DFT results

At the PET-MAD-S 1.6 (machine-learned potential) level, Mg6S2Se3Te in P3m1 shows a softest optical mode frequency at q = 0 (negative if unstable) of 31.37 cm-1.
According to WC, Hf2N in P42/mnm (+2% uniaxial strain along [001]) has a mean density of states in a window of roughly ±0.2 eV centred on E_F of 0.441 states/eV per atom.
At the PET-MAD-S 1.6 (machine-learned potential) level, Au2ClBr in Amm2 shows a formation energy of -0.01 eV/atom.
At the GGA-PBE level, Co2 Fe2 Mn1 Ni1 in P4/mmm shows a mean density of states in a window of roughly ±0.2 eV centred on E_F of 0.874 states/eV per atom, a degree of spin polarisation around E_F of -59.30 % and a maximum atom-resolved spin moment of 3.137 Bohr magnetons.
At the rev-vdW-DF2 level, H1 S1 in F-43m shows a mean density of states in a window of roughly ±0.2 eV centred on E_F of 0.521 states/eV per atom, an avg. Fermi velocity v_F of 6.481 10⁵ m/s and a total energy with respect to the P41212 structure of 851.0 meV/atom.
According to GGA-PBE, Fe7Co4Ni3 in Pm (remark: doubtful: it includes the strain energy of another functional's geometry) has a formation energy of 0.01 eV/atom.
At the MACE-MPA-0 (machine-learned potential) level, Al1 Ni2 O6 V1 in R3 shows a volume per atom of 9.7 Å³/atom.
At the r²SCAN level, LuAlO3 in P63/mmc (-0.5% biaxial strain in the (10-10) plane) shows a c-axis lattice parameter of 11.43 Å, a calculated density of 7.356 g/cm3, an average nearest-neighbor distance of 1.919 Å, a shortest Al nearest-neighbour distance of 1.813 Å, a d_max from Al to its first coordination shell of 1.956 Å and a (10-10) out-of-plane strain of 0.505 %. Experimentally, unstrained LuAlO3 (P63/mmc) has a = 3.614, c = 10.5 Å. Experimentally, unstrained LuAlO3 (perovskite, Pnma) has a density of 8.3 g/cm³ (single crystal, Ce-activated).
According to GLLB-SC, cubic perovskite caesium tin bromide has an electron effective mass of 0.19 m₀.
According to GGA-PBEsol, Au1 In5 S8 in F-43m has a volume per atom of 22.5 Å³/atom.
According to LDA, Sn2SeTe in P4/mmm (at 1.5 GPa) has a Hill-averaged shear modulus G_H of 32.90 GPa, an E_Hill of 83.35 GPa, a C11 of 102.6 GPa, a C12 of 67.05 GPa, a C13 of 8.66 GPa and a C33 of 161.7 GPa.
At the GGA-PBE level, O4 Sr2 Zr1 in Pbam (-0.5% biaxial strain in the (010) plane) shows a volume per atom of 15.3 Å³/atom.
At the r²SCAN level, Ag1 Cr2 Cu1 S8 Ti2 in Imm2 (+1% uniaxial strain along [100]) shows a d_max from Ag to its first coordination shell of 2.420 Å and a mean transverse normal strain of -0.303 %.
According to rev-vdW-DF2, W3MoS2Se6 in P3m1 (-3% uniaxial strain along [1-100], other dimensions held) has a calculated electronic band gap of 0.74 eV.
According to GGA-PBEsol, C2 Ge2 Si3 Sn1 in Cm (+1% uniaxial strain along [001]) has a mean density of states in a window of roughly ±0.2 eV centred on E_F of 0.115 states/eV per atom, a strain energy of 0.851 meV/atom and a σ (uniaxial, tension positive) of 1.688 GPa.
At the PET-MAD-S 1.6 (machine-learned potential) level, Al2 Pd1 in Fm-3m shows a Hill-averaged shear modulus G_H of 29.87 GPa, an E_Hill of 82.51 GPa, a C11 of 154.2 GPa, a C12 of 96.63 GPa, a C44 of 30.61 GPa and an isotropic Poisson ratio (VRH) of 0.381.
At the GW (G0W0 from PBE) level, α-BIBO (+2.25% biaxial strain in the (100) plane) shows a calculated min. direct gap of 6.092 eV.
According to r²SCAN, O3-sodium chromium oxide (remark: not the ground state) has a formation energy of -2.28 eV/atom. When it is measured, the formation enthalpy is -208.9 kcal/mol (298 K).
At the LDA level, In1 N2 Sc1 in P-4m2 shows a directionally averaged hole effective mass (harmonic mean) of 1.108 m₀.
At the r²SCAN level, BaSrTi2O6 (BST 50/50) in Amm2 (-2.4% biaxial strain in the (001) plane) (remark: without LO-TO splitting) shows a top zone-centre optical mode of 796 cm-1.
At the GW (G0W0 from PBE) level, InGaAl2N4 in P3m1 (+3% uniaxial strain along [0001]) shows a calculated electronic band gap of 1.74 eV.
At the r²SCAN level, NiAs-type chromium(II) telluride (spins ferromagnetic) shows a net spin moment of 2.00 Bohr magnetons per atom. Experiment gives CrTe (P63/mmc) a saturation moment per atom of 1.2 μB (extrapolated to 0 K).
At the PET-OMat-S (machine-learned potential) level, Al1 As3 Ga2 in P3m1 (-2.25% biaxial strain in the (0001) plane) shows a volume per atom of 22.9 Å³/atom.
According to revPBE, Al3 O6 Y1 in C2/m (-1.5% biaxial strain in the (001) plane) has a calculated min. direct gap of 4.712 eV.